Computed values

An atomically thin sheet of ordered W0.5Mo0.5S2 (+3% in-plane uniaxial strain perpendicular to the shortest lattice vector, other dimensions fixed) was studied in PBEsol (remark: without LO-TO splitting), where its maximum zone-center phonon frequency (no LO-TO splitting) equals 453 cm^-1.